DFT results

| compound | case | functional | remark | free-surface segregation energy from a substitutional site in bulk Mo (negative if bound) (solute at its most stable site on either fracture surface) [eV] |
|---|---|---|---|---|
| Cl at the bcc Mo Σ5 (310)[001] symmetric tilt GB | A = 0.78 nm² per solute | r2SCAN | not checked against measurements | -6.57 |